Calculated properties

Formula	System	Theory	Remark	net charge on As from ground-state IAO population analysis [e]
In0.5Ga0.5As coherently grown on (001)-oriented InP	As atom (bonded to 2 Ga at 2.49 Å and 2 In at 2.62 Å; 9.6 Å into the In0.5Ga0.5As from the interface) in a stack	HSE06	one small model of the interface; the alloy is an ordered stand-in	-0.17
Al2O3 on In0.5Ga0.5As(001) with As termination	As atom (bonded to 1 As at 2.52 Å, 1 Ga at 2.53 Å and 1 In at 2.63 Å; 1.0 Å into the In0.5Ga0.5As from the interface) in a stack	HSE06	one small model of the interface; the alloy is an ordered stand-in	-0.14